Simulation summary

| Compound | Case | Theory | Remark | Result |
|---|---|---|---|---|
| am-InGaZnO4 | In atom (bonded to 6 O; 3.42 Å from the defect) at an O vacancy holding two H (charge 0; as two H on metals; the missing O was bonded to 2 In and 1 Zn; nearest metals In at 2.0 Å, In at 2.4 Å, Zn at 3.2 Å, Ga at 3.3 Å and Ga at 3.6 Å) | LAK on r²SCAN geometries | such values missed their lab check, which had only other elements; a learned potential made the glass; the sign means little, as η is near 1 | ¹¹⁵In NMR quadrupolar coupling parameter C_Q -249 MHz |
| In-Zn-O in the amorphous phase (In:Zn at. ratio 1:1) | In atom (bonded to 6 O; 2.69 Å from the defect) at interstitial H (charge -1; as H on metal; nearest metals In at 1.7 Å, In at 1.9 Å, In at 2.7 Å, In at 2.8 Å and In at 3.4 Å) | LAK on r²SCAN geometries | such values missed their lab check, which had only other elements; a learned potential made the glass; usually not the lowest form at this charge | ¹¹⁵In NMR quadrupolar coupling parameter C_Q -148 MHz |
| am-In2O3 | In atom (bonded to 5 O at 2.10 to 2.18 Å), defect-free, quenched sample 1 | r2SCAN | such values missed their lab check, which had only other elements; a learned potential made the glass | ¹¹⁵In NMR quadrupolar coupling parameter C_Q 297 MHz; quadrupolar asymmetry 0.12 |
| In-Ga-O in the amorphous phase (In:Ga at. ratio 3:1) | In atom (bonded to 6 O at 2.11 to 2.61 Å), defect-free, quenched sample 4 | r²SCAN with semicore states | such values missed their lab check, which had only other elements; a learned potential made the glass | ¹¹⁵In NMR quadrupolar coupling parameter C_Q 290 MHz |